Simulation summary

| Crystal | System | Functional | Remark | +2/0 trap level above the valence band edge of amorphous Si$_{4}$O$_{5}$N$_{2}$ [eV] | E$_{CBM}$(a-Si$_{4}$O$_{5}$N$_{2}$) − ε(+2/0) [eV] | (+1/0) charge transition level above the Si VBM [eV] | E$_{c}$ − E(+1/0), Si [eV] | +1/0 trap level above the valence band edge of amorphous Si$_{4}$O$_{5}$N$_{2}$ [eV] | E$_{CBM}$(a-Si$_{4}$O$_{5}$N$_{2}$) − ε(+1/0) [eV] |
|---|---|---|---|---|---|---|---|---|---|
| oxygen vacancy near the interface of silicon (001) with Si$_{4}$O$_{5}$N$_{2}$ | site in the amorphous Si$_{4}$O$_{5}$N$_{2}$ film, 1.3 Å off interface 2, CN = 2 (Si) | HSE06 | one site in one model; one charge is only metastable; this method missed its lab check | 1.41 | 4.59 | -1.66 | 2.79 | 0.59 | 5.41 |